{"compound": "V_O defect in amorphous In-Ga-Zn oxide, In/Ga/Zn = 3/2/1", "system": "N = 174 atoms, sample 1", "method": "HSE06 (relaxed in HSE06) + transition-state theory with r2SCAN prefactors", "remark": "a learned potential made the glass; not checked against measurements", "common logarithm of the defect's diffusion coefficient in cm² s⁻¹, charge state +2, 100 °C": -20.1}
{"compound": "H_i in a-InGaSnZnO (In:Ga:Sn:Zn = 2:1:1:2)", "system": "N = 145 atoms, sample 2", "method": "HSE06 (relaxed in HSE06) + transition-state theory with r2SCAN prefactors", "remark": "a learned potential made the glass; the activation energy is too high, to judge by measurements on In-Ga-Zn oxides", "common logarithm of the defect's diffusion coefficient in cm² s⁻¹, charge state +1, 100 °C": -18.4, "common logarithm of the defect's diffusion coefficient in cm² s⁻¹, charge state +1, 200 °C": -14.8, "common logarithm of the defect's diffusion coefficient in cm² s⁻¹, charge state +1, 300 °C": -12.4, "common logarithm of the defect's diffusion coefficient in cm² s⁻¹, charge state +1, 400 °C": -10.7}
{"compound": "an O vacancy in amorphous InGaZnO4 of low density (4.75 g/cm³)", "system": "168-atom sample no. 8", "method": "HSE06 (relaxed in HSE06) + transition-state theory with r2SCAN prefactors", "remark": "a learned potential made the glass; not checked against measurements; corrected for the glass's own relaxation; a lower path may be missing", "common logarithm of the defect's diffusion coefficient in cm² s⁻¹, charge state +2, 100 °C": -20.8, "common logarithm of the defect's diffusion coefficient in cm² s⁻¹, charge state +2, 200 °C": -16.9, "common logarithm of the defect's diffusion coefficient in cm² s⁻¹, charge state +2, 300 °C": -14.4, "common logarithm of the defect's diffusion coefficient in cm² s⁻¹, charge state +2, 400 °C": -12.7}
{"compound": "interstitial H in amorphous In-Ga-Zn oxide (In:Ga:Zn = 1:3:6)", "system": "154-atom sample no. 1", "method": "DD-PBE0 + transition-state theory with r2SCAN prefactors", "remark": "a learned potential made the glass; the activation energy is too high, to judge by measurements", "lg(D / cm² s⁻¹) at 100 °C, Fermi level at EC, with trapping at charge -1": -22.9, "lg(D / cm² s⁻¹) at 200 °C, Fermi level at EC, with trapping at charge -1": -18.4, "lg(D / cm² s⁻¹) at 300 °C, Fermi level at EC, with trapping at charge -1": -15.3, "lg(D / cm² s⁻¹) at 400 °C, Fermi level at EC, with trapping at charge -1": -13.2}